| compound | space group | system | theory | remark | result |
|---|---|---|---|---|---|
| hydroxylated m-ZrO2(-111) with 2.3 terminal OH, 2.3 bridging OH and 2.3 adsorbed H2O per nm² | - | band of the wag of OH2 bonded to Zr (mixed with the rock of OH2 bonded to Zr; 3 modes per cell), cell area 1.3 nm² | DFT (PBEsol) | not checked against measurements | IR intensity per cell with the field normal to the surface 170 km/mol |
| the gas-phase dissociative electron attachment e⁻ + SeH(SiH3) → SeH⁻ + SiH3 | - | - | B2GP-PLYP-D3(BJ)//ωB97X-D3(BJ) | not checked against measurements | thermodynamic energy threshold E_thr at 0 K 1.12 eV |
| beta-Si3N4 | P63/m | C replacing Si next to Ti replacing Si, charge +1, C1 symmetry, local vibrational mode: the 2nd highest of 2 | r2SCAN meta-GGA | - | fraction of the mode's kinetic energy localized on the defect's C atom 0.62; fraction of the mode's kinetic energy on an N atom 1.39 Å from the defect's C (larger fraction of 2 such atoms) 0.14; fraction of the mode's kinetic energy on an N atom 1.39 Å from the defect's C (smaller fraction of 2 such atoms) 0.11; tilt of the defect C atom's oscillation direction away from the c-axis 56 ° |
| beta-MoSi2 | P6222 | Sb replacing Si, μi = μi(pure element) for every species | rev-vdW-DF2 with HSE06 band edges | an unsure finite-size correction; not checked against measurements | defect formation energy at mid-gap 3.10 eV; defect charge state q (EF at midgap) 1 e |
| single Ir adatom at an Mg-substituted B-type step of Ir(111), with every second edge atom replaced by Mg | - | - | transition-state theory on r2SCAN+rVV10 | this method missed its lab check on barriers; the adatom is metastable, as it's lower once it enters or rearranges the surface; the added element's arrangement is assumed | hop-over (roll-over) step-descent rate per path at 25 °C 3.1e-09 s⁻¹; hop-over (roll-over) step-descent rate per path at 100 °C 4.9e-05 s⁻¹; hop-over (roll-over) step-descent rate per path at 250 °C 3.0 s⁻¹; hop-over (roll-over) step-descent rate per path at 400 °C 1400 s⁻¹ |
| Co at a (10-12)[1-210] STGB in hcp Ru | - | substitutional at Ru site, 5.84 solute atoms/nm² | DFT-LDA | the functionals differ on the solute's moment | magnetic moment at the Co solute site 0.68 μB |
| amorphous AuAl | - | melt-quenched | DFT (PBEsol) | a learned potential made the glass | electronic DOS N(εF) per atom 0.29 states/(eV atom); energy above the P21/m crystal 0.113 eV/atom |
| α-quartz SiO2 | P3221 | Mg replacing Si next to a H interstitial, spin-polarized, total moment 1 μB at charge state +2 and 0 μB at charge state +1 | r2SCAN meta-GGA | it has rearranged away from the named sites; the same atoms are lower as another defect; one charge would lose its carrier to a band; from an extrapolated curve; such values missed their lab check | E_rel (q = +2, from the q = +1 geometry) 1.11 eV; mean number of phonons emitted (Huang–Rhys factor) on relaxing in charge state +2 from the charge +1 geometry 29 |